Simulation summary

compound & symmetry & system & method & result \\
\hline
tetragonal As4 Ca1 La1 Mn4 & P4/mmm & - & SevenNet-0 (machine-learned potential) & elastic stiffness constant C44 17.74 GPa; isotropic Poisson ratio (VRH) 0.344; longitudinal sound speed in the polycrystalline material 3.397 km/s; speed of sound (shear waves, polycrystal) 1.657 km/s; ΘD (elastic) 210.2 K \\
monoclinic Ge5 Sn1 & P2₁/m & (001) in-plane biaxial strain of +0.5% & MACE-MPA-0 (machine-learned potential) & volume per atom 25.3 Å³ per atom \\